Calculated properties

Q: What does r2SCAN molecular dynamics give for the recoil ejection of Si(NH2) from the surface of (0001) face of β-Si$_{3}$N$_{4}$ with 6.0 × 10¹⁴ NH$_{2}$/cm² and 6.0 × 10¹⁴ NH/cm² (T = 0 K, supercell area 1.50 nm², one trajectory following a 22.62 eV outward normal recoil of the whole Si(NH$_{2}$) species, with its Si atom 2.27 Å deeper than the topmost atom and 3 Si–N bonds to the surface)?
A: The attractive force drawing Si(NH$_{2}$) back to the surface after 56.99 fs is 1.64 eV/Å, the attractive force drawing Si(NH$_{2}$) back to the surface after 70.96 fs is 0.46 eV/Å, the attractive force drawing Si(NH$_{2}$) back to the surface after 85.3 fs is 0.08 eV/Å and the attractive force drawing Si(NH$_{2}$) back to the surface after 98.78 fs is 0.02 eV/Å.